formula; case; method; remark; result
N₂ on aluminum-terminated D0₂₃-structured ZrAl₃(110); -; rev-vdW-DF2; -; "closest N(ads)–Al(surf) contact 1.97 Å; closest N(ads)–Zr(surf) contact 2.25 Å; N-N bond length of the adsorbed species 1.44 Å"
W(NtBu)2(NMe2)2 adsorbed on bare Al(111); intact molecule, surface coverage 0.69 nm^-2; vdW-DF2; -; shortest bond length between an N atom of the adsorbate and an Al atom of the surface 2.06 Å
aniline adsorbed on hydroxylated α-Al2O3(0001), with 5.1 terminal OH and 5.1 bridging OH per nm²; intact molecule, surface coverage 0.73 nm^-2; r2SCAN+rVV10; "at best metastable, as a reacted form is lower in r2SCAN+rVV10; a bond of the surface opens"; "shortest bond length between an N atom of the adsorbate and an Al atom of the surface 2.03 Å; minimum H-bond length, adsorbate N-H···O (H···acceptor distance) 2.19 Å; maximum change in C–N bond length upon adsorption 0.064 Å; maximum change in N–H bond length upon adsorption 0.020 Å"